Calculated properties

r2SCAN meta-GGA run on (1 2 1) LaLuO3 surface (Pnma) finished: surface energy σ = 1.20 J/m2
r2SCAN+rVV10 run on (2 1 0) cubic Cs2AgSbBr6 surface (remark: perhaps lowered by a distortion) finished: surface energy σ = 0.29 J/m2
r2SCAN meta-GGA run on Nb13Pd3 (Amm2), (111) surface finished: surface energy σ = 2.23 J/m2
r2SCAN meta-GGA run on InS (Pnnm), (110) surface (remark: perhaps lowered by a distortion) finished: surface energy σ = 0.48 J/m2
r2SCAN meta-GGA run on (1 1 1) Y4MgCo surface (F-43m) finished: surface energy σ = 0.98 J/m2
r2SCAN meta-GGA run on (1 0 0) Fe6RhGe surface (P4/mmm) finished: surface energy σ = 2.04 J/m2
r2SCAN+rVV10 run on (3 3 1) ordered Mg0.25Cd0.75Te surface (P-43m) finished: surface energy σ = 0.48 J/m2
r2SCAN+rVV10 run on (1 2 1) ordered HgGe0.5Si0.5Sb2 surface (I-4) finished: surface energy σ = 0.54 J/m2
r2SCAN meta-GGA run on HfTiAl (P63/mmc), (0001) surface finished: surface energy σ = 2.15 J/m2
r2SCAN+rVV10 run on ZnPo (F-43m), (211) surface finished: surface energy σ = 0.49 J/m2
r2SCAN+rVV10 run on Hg8In (C2/m), (10-1) surface (remark: perhaps lowered by a distortion) finished: surface energy σ = 0.48 J/m2
r2SCAN meta-GGA run on Ca3Cu4Zn4 (Immm), (411) surface finished: surface energy σ = 0.84 J/m2